Simulation summary

Q: What does PET-MAD-S 1.6 (machine-learned potential) give for Ge at the In position (site 2 of 2) in monoclinic In2Al3BAs6 [No. 8] (1 in 6)?
A: The substitution energy is 0.51 eV.

Q: What does GGA-PBEsol give for Mn at the Cu position in cubic SrCu4Sn [No. 216] (1 in 16)?
A: The substitution energy is 0.99 eV.

Q: What does HSE give for Zr at the Y position (site 2 of 2) in monoclinic Y3Zn2Ga4 [No. 12] (1 in 9)?
A: The substitution energy is 0.53 eV.

Task: estimate the HSE result for Br at the Se position (site 5 of 5) in triclinic Hg6SSe5 [No. 1] (1 in 10) (remark: doubtful: it includes the strain energy of another functional's geometry).
Answer: substitution energy -0.07 eV

Task: estimate the r²SCAN result for Re substituting for Pt in L12 TiPt3 [Pm-3m] (1 in 24) (remark: doubtful).
Answer: substitution energy 0.82 eV

Task: estimate the GGA-PBEsol result for Si at the Zn position in wolframite-type ZnWO4 (1 in 4).
Answer: substitution energy 0.08 eV

Task: estimate the HSE result for Al at the Sn position (site 2 of 2) in tetragonal HgZnSn2Sb4 [No. 82] (1 in 8).
Answer: substitution energy -0.10 eV

Q: What does r2SCAN+SOC give for a substitutional As atom in rhombohedral Bi (1 in 32) (remark: doubtful: it includes the strain energy of another functional's geometry)?
A: The substitution energy is 0.21 eV.